First-principles data

* orthorhombic Ga₃AlP₃As (space group Pmm2, no. 25), neutral missing Ga atom (v_Ga) (site 2 of 3), supercell size: 32 atoms: SCAN+rVV10 (remark: doubtful: the moment doesn't fit the electron count, so bands are partly filled on this k-mesh) total magnetization of the cell 1.667 μB, largest on-site spin moment 0.274 μB
* MgAg2GeS4 (space group I-4), Sn substituting for Ge, 1 in 5: DSH+SOC computed widest gap in the density of states around EF 2.897 eV, computed energy separation between the highest filled and lowest empty states 2.897 eV
* tetragonal Fe₇Si (100) (space group I4/mmm, no. 139), 7.9 Å thick film: HSE06 hybrid DFT magnetization M 2.41 Bohr magnetons per atom
* orthorhombic SrSnO₃ (strontium stannate) (space group Cmcm, no. 63), (110) facet, 6.1 Å thick film: r2SCAN+D3(BJ) E_surf 1.41 J m-2
* trigonal Mg₂Sc₃Pd₄ (space group P3̄m1, no. 164): SevenNet-l3i5 (machine-learned potential) bulk modulus K 76 GPa
* triclinic HfTa₂Pt₂S₁₀ (space group P1̄, no. 2): vdW-DF2 density of states N(E) averaged over approximately EF ± 0.4 eV 0.304 states/eV per atom
* α-LiBi (110), 11.8 Å thick film: DFT (PBEsol) (remark: doubtful) E_surf 0.43 J m-2
* hexagonal SrAuAg (112̄0) (space group P6̄m2, no. 187), 7.1 Å thick film: DFT-LDA density of states N(E) averaged over approximately EF ± 0.2 eV 0.289 states/eV per atom
* tetragonal Pd₉CuZn₂ (space group P4/mmm, no. 123), Al substituting for Zn (Al_Zn), 1 out of 8: HSE06 hybrid DFT substitution energy -1.31 eV
* orthorhombic BaMg₂Ti₂O₇ (space group Cmm2, no. 35): rigid-ion Morse (force field) Voigt–Reuss–Hill shear modulus 63.87 GPa, polycrystalline Young's modulus (Hill) 163.9 GPa, frequency of the highest optical mode at Γ in the computed cell 820.8 1/cm, ν_VRH 0.283, longitudinal sound velocity vl (polycrystalline) 6.806 km s⁻¹, polycrystalline shear wave velocity 3.743 km s⁻¹
* orthorhombic MgMn₂O₄ (magnesium manganite) (space group Fddd, no. 70), Ti substituting for Mn (Ti_Mn), 1 out of 8: MS-PBEl total magnetization of the cell 3 μB, largest on-site spin moment 4.398 μB
* orthorhombic Ba₂Zn₃In₄Ga (space group C222, no. 21), Sn substituting for In (Sn_In) (site 2 of 3), 1 out of 12: DFT (PBEsol) density of states N(E) averaged over approximately EF ± 0.4 eV 0.372 states/eV per atom
* orthorhombic CoRuPt₂Ni₆Al₆ (space group Imm2, no. 44): r2SCAN meta-GGA computed electronic band gap 0.00 eV
* rhombohedral Pd₃Tl₂Se₂ (space group R3̄m, no. 166): r2SCAN+SOC formation energy -0.38 eV per atom
* monoclinic VH₄O₂ICl (space group Cm, no. 8): PBEsol+SOC (remark: not the ground state; doubtful) effective mass of electrons 1.17 m0
* Sr2RuNiSi2 (space group P-4m2): r2SCAN meta-GGA atomic volume 24.1 Å^3/atom
* monoclinic Ta₃WCu₄Al₄ (space group Cm, no. 8), Nb substituting for Ta (Nb_Ta) (next to 7 Al, 5 Cu, 1 Ta and 3 W), 1 out of 9: r2SCAN meta-GGA substitution energy -0.08 eV
* tetragonal ZrTa₂N (100) (space group P4/nmm, no. 129), 9.9 Å thick film: BEEF-vdW density of states N(E) averaged over approximately EF ± 0.2 eV 0.711 states/eV per atom
* tetragonal CdHg₄Se₄Te (space group I4̄m2, no. 119): PET-OMat-S (machine-learned potential) c44 20.84 GPa, ν_VRH 0.338, longitudinal sound velocity vl (polycrystalline) 2.877 km s⁻¹, polycrystalline shear wave velocity 1.422 km s⁻¹, Debye characteristic temperature from elastic data 150.0 K
* RuRh3 (space group P63/mmc), (0001) surface, 4.3 Å film: DFT (PBEsol) (remark: doubtful) density of states N(E) averaged over approximately EF ± 0.2 eV 1.921 states/eV per atom
* monoclinic In₅Ga₃TeSe₇ (space group Pm, no. 6), neutral missing Se atom (v_Se) (site 3 of 7), supercell size: 32 atoms: GW (G0W0@r2SCAN) computed widest gap in the density of states around EF 0.988 eV, computed energy separation between the highest filled and lowest empty states 0.988 eV
* monoclinic MgAgCl₃ (space group P2₁/m, no. 11), neutral missing Ag atom (v_Ag), 40-atom cell, chemical potentials of the pure elements: BLYP (remark: doubtful: it includes the strain energy of another functional's geometry) formation enthalpy 0.88 eV
* MgBeSe2 (space group Cm): HSE06 hybrid DFT lattice parameter a 12.89 Å, b-axis lattice constant 3.867 Å, lattice constant c 6.922 Å
* tetragonal Ta₈V (100) (space group I4/mmm, no. 139), 9.7 Å thick film: HISS (remark: doubtful: it includes the strain energy of another functional's geometry) E_surf 2.51 J m-2
* VPd3 (space group Pm-3m): DFT (PBEsol) computed electronic band gap 0.00 eV
* rhombohedral Ti₂Au₂C (101̄1) (space group R3̄m, no. 166), 10.5 Å thick film: HSE06 hybrid DFT (remark: doubtful: it includes the strain energy of another functional's geometry) E_surf 1.65 J m-2
* rhombohedral Ir₂Pd₃ (101̄1) (space group R3̄m, no. 166), 9.4 Å thick film: MGGAC vacuum work function 5.00 eV
* Ga2PSb (space group Cm): MACE-MPA-0+D3(BJ) (machine-learned potential) atomic volume 24.0 Å^3/atom
* trigonal In₅Ga₃As₈ (space group P3m1, no. 156), Cd substituting for Ga (Cd_Ga), 1 out of 6: HSE06 hybrid DFT computed widest gap in the density of states around EF 0.286 eV, computed energy separation between the highest filled and lowest empty states 0.000 eV
* tetragonal Hf₄TaN₄ (100) (space group I4/m, no. 87), 14.0 Å thick film: DFT (PBEsol) vacuum work function 2.83 eV
* Cs₂MoOF₅, (100)-oriented film, ≈10-Å-thick layer, film plane {110} in the underlying cubic frame, outermost F exchanged for Br: SOGGA computed electronic band gap 0.70 eV
* triclinic Sn₂Ge₅Si (space group P1, no. 1): DFT (PBEsol) density of states N(E) averaged over approximately EF ± 0.4 eV 0.083 states/eV per atom